Formula & Space group & Method & Volume [Å3/atom] \\
\hline
K4Na2LiAl3Ge2O12 & P1 & r²SCAN & 14.0 \\
iron tin germanide Fe3Sn2Ge & P6/mmm & PBEsol & 15.8 \\
titanium tin oxide TiSn4O10 & P-1 & HSE06 & 11.7 \\
W2OsRh3 & P2/c & r²SCAN & 14.3 \\